Calculated properties

Formula	Case	Theory	Remark	Ti 2p3/2 BE (vs. E_vac of the adsorbate-free surface, one-point calibration to experiment) [eV]
hydroxylated anatase TiO2(001), with 4.7 terminal OH per nm²	surface Ti atom (bonded to 5 O, and to I of the adsorbate; 1.5 Å below the adsorbate-free surface's top heavy atom) beside reacted SiH2I2 (split into H2ISi (on O) and I (on Ti)), coverage 0.78 per nm²	r2SCAN ΔSCF on r2SCAN+rVV10 geometries	its lab check passed, but had no case like this; the real surface's full reconstruction is left out; its calibration, in a metal, may not carry over; other products may be lower; less sure for a transition metal in a compound	463.06